Calculated properties

crystal  symmetry  case  theory  remark  A_iso(⁴³Ca) [MHz]  anisotropic ⁴³Ca hyperfine constant b (A∥ = a + 2b) [MHz]
wurtzite AlN  P63mc  Ca on Al's site next to O on N's site, charge +1, spin 1/2, about C1 symmetry, nucleus: Ca with 4 N at 2.16 to 2.86 Å and 1 O at 2.20 Å, part of the defect, 2.22 Å from the atom with the most spin  DD-PBE0 on HSE06 geometries  the isotropic part lacks core polarization  -24.1  -7.28